Calculated properties

cleavage of the Si–O bond by aqueous OH⁻ in the Si(OSiH3)(OH)2-OSiH3 cluster model of SiO2, 1 further explicit water, etchant at 1 mol/L, associative path by PBE0-D3(BJ)/SMD//B3LYP-D4 (remark: this method missed its lab check; with so few waters the barrier may be far off) → overall free-energy barrier ΔG‡ (25 °C, largest climb from the reactants or any earlier minimum) 57.3 kJ mol⁻¹, log10 of the Eyring rate constant per bond (s⁻¹) at 25 °C and 1 M etchant 2.7
the aqueous cleavage of the Nb-O bond of NbO(OH)2-ONbO(OH)2 (a cluster model of Nb2O5) by acid hydrolysis with H3O⁺, 3 further explicit waters, etchant at 1 mol/L, hydrolysis by LC-ωPBE-D3(BJ)/SMD//B3LYP-D4 (remark: this method missed its lab check; the metal has fewer neighbors than in many solids, so may react far more easily than its film; the metal may hold too few waters; ωB97M-V's barriers on metals are below measured ones; forms with a further bridge, which can be much lower, were left out) → overall free-energy barrier ΔG‡ (25 °C, largest climb from the reactants or any earlier minimum) 27.2 kJ mol⁻¹, log10 of the Eyring rate constant per bond (s⁻¹) at 25 °C and 1 M etchant 8.0
aqueous reaction Si(NHSiH3)F2-NHSiH3 + HF + HCl (Si–N cleavage, silicon nitride cluster model), 3 further explicit waters, etchant at 1 mol/L, its parts already together, associative path by r2SCAN-D4/SMD//B3LYP-D4 (remark: this method missed its lab check; ωB97M-V's Si-N barriers are far below those from measured etch rates) → overall free-energy barrier ΔG‡ (25 °C, largest climb from the reactants or any earlier minimum) 55.9 kJ mol⁻¹, base-10 logarithm of the per-bond Eyring rate in s⁻¹ at 25 °C and a pre-associated etchant concentration of 1 mol L⁻¹ 3.0
Zn(OH)(H2O)2-SH + H2O2 reaction in water (Zn–S bond oxidation, cluster model of ZnS), 3 further explicit waters, etchant at 1 mol/L, an alternative to the lowest path found, multistep oxidation by ωB97M-V/C-PCM//B3LYP-D4 (remark: this method missed its lab check; probably too high, as this functional overestimates saddles with a long O-O bond; the metal has fewer neighbors than in many solids, so may react far more easily than its film; the metal may hold too few waters; ωB97M-V's barriers on metals are below measured ones) → overall free-energy barrier ΔG‡ (25 °C, largest climb from the reactants or any earlier minimum) 130.1 kJ mol⁻¹
Ge–Si bond oxidation by aqueous H2O2/HF in the GeH(SiH3)(OH)-SiH3 cluster model of SiGe, 3 further explicit waters, etchant at 1 mol/L, its parts already together, an alternative to the lowest path found, multistep oxidation by PBE0-D3(BJ)/SMD//B3LYP-D4 (remark: this method missed its lab check; ωB97M-V's barriers for Ge and SiGe are far above those from measured etch rates) → overall free-energy barrier ΔG‡ (25 °C, largest climb from the reactants or any earlier minimum) 78.9 kJ mol⁻¹
the aqueous cleavage of the Si-C bond of Si(OH)2F-CH2SiH3 (a cluster model of SiC or SiCO) by H3PO4, 3 further explicit waters, etchant at 1 mol/L, associative path by PBE0-D3(BJ)/SMD//B3LYP-D4 (remark: this method missed its lab check) → overall free-energy barrier ΔG‡ (25 °C, largest climb from the reactants or any earlier minimum) 150.3 kJ mol⁻¹, log10 of the Eyring rate constant per bond (s⁻¹) at 25 °C and 1 M etchant -13.5
aqueous Si–Si hydrolysis of the silicon model cluster Si(OH)3–SiH2SiH3, 3 further explicit waters, in pure water, an alternative to the lowest path found, associative path by r2SCAN-D4/SMD//B3LYP-D4 (remark: this method missed its lab check) → overall free-energy barrier ΔG‡ (25 °C, largest climb from the reactants or any earlier minimum) 87.3 kJ mol⁻¹
H3PO4-mediated Si–N bond scission in the SiCN model cluster SiF3-NHSi(CH3)3 in water, 3 further explicit waters, etchant at 1 mol/L, associative path by PBE0-D3(BJ)/SMD//B3LYP-D4 (remark: this method missed its lab check; rough, as its top isn't a saddle; ωB97M-V's Si-N barriers are far below those from measured etch rates) → overall free-energy barrier ΔG‡ (25 °C, largest climb from the reactants or any earlier minimum) 63.4 kJ mol⁻¹, log10 of the Eyring rate constant per bond (s⁻¹) at 25 °C and 1 M etchant 1.7